F adsorbed on Al(111), 2.0 F/nm², most stable site by rev-vdW-DF2 (remark: has an imaginary mode, so a lower structure may lie near) → largest displacement of a host atom 0.67 Å, strain energy of the host lattice 0.27 eV
atomic B on the Si-terminated C54-TiSi2(111) surface, axes a < b < c, 1.5 B atoms/nm², most stable site by rev-vdW-DF2 (remark: the clean surface is partly reconstructed) → largest displacement of a host atom 1.08 Å, strain energy of the host lattice 1.08 eV
atomic C on the Al-terminated RuAl(100) surface, 1.4 C atoms/nm², most stable site by rev-vdW-DF2 → largest displacement of a host atom 0.29 Å, strain energy of the host lattice 0.80 eV
atomic O adsorbate on the Al-terminated Al3Ti (110) facet, 1.4 O/nm², most stable site by rev-vdW-DF2 → largest displacement of a host atom 0.18 Å, strain energy of the host lattice 0.24 eV
interstitial H in the subsurface of Si-terminated NiSi2(111), H areal density 2.0 nm⁻², energetically preferred site between 2.58 and 5.16 Å deep by rev-vdW-DF2 → largest displacement of a host atom 0.33 Å, strain energy of the host lattice 0.34 eV
atomic B on the Al-terminated θ-CuAl2(001) surface, 1.4 B/nm², most stable site by rev-vdW-DF2 → largest displacement of a host atom 0.41 Å, strain energy of the host lattice 0.58 eV
O at a subsurface interstitial site of the Al/Sc-terminated Al3Sc(111) surface, O areal density 1.1 nm⁻², energetically preferred site between 2.15 and 4.3 Å deep by rev-vdW-DF2 → largest displacement of a host atom 0.23 Å, strain energy of the host lattice 0.33 eV
subsurface interstitial F under the Ni/Si-terminated NiSi(111) surface, axes b < a < c, the most weakly bound atom of an adsorbed layer of 5.2 F atoms/nm² (4 per cell), with the others left on the surface, most stable site up to 2.15 Å deep by rev-vdW-DF2 (remark: metastable, as a structure with another adatom moved lies lower) → largest displacement of a host atom (in the cell, from all its F atoms together) 0.85 Å, strain energy of the host lattice (in the cell, from all its F atoms together) 2.61 eV
H adsorbed on Rh(111), adsorbate density 14.2 H nm⁻² (8/cell), lowest-energy position of the weakest-bound atom, remaining adsorbates on the surface by rev-vdW-DF2 → largest displacement of a host atom (in the cell, from all its H atoms together) 0.06 Å, strain energy of the host lattice (in the cell, from all its H atoms together) 0.10 eV
interstitial B in the subsurface of Al-terminated Al3Ta(110), B areal density 1.4 nm⁻², energetically preferred site between 2.15 and 5 Å deep by rev-vdW-DF2 → largest displacement of a host atom 0.29 Å, strain energy of the host lattice 0.73 eV
transition state for diffusion of F into the Al-terminated γ-TiAl(110) surface, indices of the four-atom cell, 1.5 F atoms/nm², between its most stable site up to 2.15 Å deep and that 2.15 to 5 Å deep by rev-vdW-DF2 → largest displacement of a host atom 0.49 Å, strain energy of the host lattice 1.27 eV
saddle point for N migration into the Mo(110) surface, the most weakly bound atom of an adsorbed layer of 10.7 N atoms/nm² (6 per cell), with the others left on the surface, between its most stable site up to 2.15 Å deep and that 2.15 to 4.3 Å deep by rev-vdW-DF2 → largest displacement of a host atom (in the cell, from all its N atoms together) 0.43 Å, strain energy of the host lattice (in the cell, from all its N atoms together) 2.66 eV
interstitial F in the subsurface of Si-terminated CoSi2(111), weakest-bound F at 10.1 atoms/nm² (5/cell), most stable site at 2.58–5.16 Å depth, others still adsorbed by rev-vdW-DF2 → largest displacement of a host atom (in the cell, from all its F atoms together) 1.15 Å, strain energy of the host lattice (in the cell, from all its F atoms together) 3.83 eV
atomic H on the Si-terminated tetragonal WSi2(112) surface, adsorbate density 9.7 H nm⁻² (8/cell), lowest-energy position of the weakest-bound atom, remaining adsorbates on the surface by rev-vdW-DF2 → largest displacement of a host atom (in the cell, from all its H atoms together) 0.40 Å, strain energy of the host lattice (in the cell, from all its H atoms together) 0.33 eV
Si-terminated Mo3Si(110) with C at the transition state for inward diffusion, 1.5 C atoms per nm², between the lowest-energy site up to 2.15 Å below the surface and the lowest-energy site 2.15–4.3 Å below it by rev-vdW-DF2 → largest displacement of a host atom 0.43 Å, strain energy of the host lattice 1.71 eV
H at a subsurface interstitial site of the Al/Ni-terminated NiAl(110) surface, most favorable subsurface site in the top 2.15 Å for the most weakly adsorbed atom at a coverage of 10.0 H atoms per nm² (7 per supercell), the rest left on the surface by rev-vdW-DF2 → largest displacement of a host atom (in the cell, from all its H atoms together) 0.21 Å, strain energy of the host lattice (in the cell, from all its H atoms together) 0.72 eV